DFT results

a-SiO2 with a free-OH surface coverage of 1.4 groups/nm², etch step (*O)3Si(OH) + HCl(g) → (*O)2SiCl(OH) + *OH (HCl breaking the Si-O back bond), surface Si with pre-reaction bonds to O of 1.62, 1.64, 1.64 and 1.66 Å, of which the 1.66 Å one breaks, lateral cell area 1.45 nm² by rev-vdW-DF2//r2SCAN+rVV10 (remark: r2SCAN+rVV10 missed its lab check on barriers; one patch of a glass that a learned potential made; one site of one small amorphous model; other bonds change too; the surface is metastable, as it has a lower form) → activation energy from the adsorbed state 1.15 eV, saddle-point energy relative to the separated-reactant asymptote 0.69 eV, activation energy of the reverse reaction 2.02 eV, overall forward barrier (maximum energy rise between any two states in reaction order) 1.15 eV
(2×1)-reconstructed Si(100) carrying one H on every dimer atom, etch step (*Ge)(*Si)(*SiH)SiF + HF(g) → (*Si)(*SiH)SiF2 + *GeH (HF breaking the Si-Ge back bond; Ge in place of one of the site's Si neighbours), cell area 1.18 nm² by RPBE//r2SCAN+rVV10 (remark: r2SCAN+rVV10 missed its lab check on barriers) → activation energy from the adsorbed state 1.53 eV, saddle-point energy relative to the separated reactants 1.46 eV, Ea,rev 1.65 eV
β-Si3N4(0001) surface with 6.0 NH2/nm² and 6.0 NH/nm², reaction N-H* + N-SiH2I* → (N)2SiH2* + HI (later ligand exchange; following N-H* + SiH2I2 → N-SiH2I* + HI; the grafted Si is bonded to one NH of the surface), surface supercell of 1.50 nm² by ωB97M-V//r2SCAN+rVV10 (remark: r2SCAN+rVV10 missed its lab check on barriers) → energy barrier 0.66 eV, reverse reaction barrier relative to the adsorbed product state 0.68 eV, energetic span δE, max(Ej − Ei) with state j after state i, desorption included 0.97 eV
amorphous HfO2 with 6.7 OH/nm², reaction [C5H7O2]* + Hf(OtBu)4 → OtBu* + [C5H7O2]Hf(OtBu)3* (Hf(OtBu)4 = tetrakis(tert-butoxo)hafnium) at a full inhibitor layer of acetylacetone (enol) (bound by Hacac + OH* → C5H7O2* + H2O; 3.3 per nm²), less one molecule per cell,, supercell area of 1.19 nm² by HSE06-D3(BJ)//r2SCAN+rVV10 (remark: not checked against measurements; an unconfirmed saddle; crowded by its periodic images; one patch of a glass that a learned potential made) → activation barrier from the adsorbed state 1.93 eV
(111) surface of aluminum carrying 5.4 Cl per nm² on the terrace, etch step *AlCl + *Cl → AlCl2(g) (the Al is an adatom, and takes Cl from the terrace), cell area 1.10 nm² by rev-vdW-DF2//r2SCAN+rVV10 (remark: not checked against measurements; another form of the site takes a further ligand with no barrier; the saddle may be that of another motion) → reaction barrier 0.00 eV, activation energy of the reverse reaction, measured from the adsorbed products 0.42 eV
Si0.5Ge0.5(001) 2×1 surface with spectator H adatoms away from the reaction site, its in-plane lattice fixed to that of Si (−2.0% strain), reaction Cl* + H* → HCl(g) (recombinative desorption) at neighbouring atoms of two dimers in one row (Si-Cl and Si-H), surface supercell of 2.36 nm² by RPBE//r2SCAN+rVV10 (remark: r2SCAN+rVV10 missed its lab check on barriers; a lower path may exist; one random arrangement of the alloy; the saddle may be that of another motion) → energy barrier 2.67 eV, reverse reaction barrier relative to the adsorbed product state -0.16 eV, energetic span δE, max(Ej − Ei) with state j after state i, desorption included 2.83 eV
amorphous Al2O3 with 7.2 OH/nm², reaction Mo(C6H6)2 → Mo(C6H6)* + C6H6, supercell area of 1.11 nm² by optB88-vdW//r2SCAN+rVV10 (remark: r2SCAN+rVV10 missed its lab check on barriers; a higher saddle may lie on the way; a lower path may exist; one patch of a glass that a learned potential made; the slab has a lower form) → activation barrier from the adsorbed state 1.66 eV